Q: What does DFT (r2SCAN) give for Ti$_4$VC$_2$N$_3$ (#12)?
A: The volume per atom is 9.6 Å³ per atom.

Q: What does hybrid DFT (HSE06) give for NaMg$_2$AlO$_4$ (#31)?
A: The calculated minimum vertical gap between the valence and conduction bands is 5.45 eV, the mass density is 2.81 g/cm^3 and the energy above the lowest-energy combination of other phases is 59 meV atom⁻¹.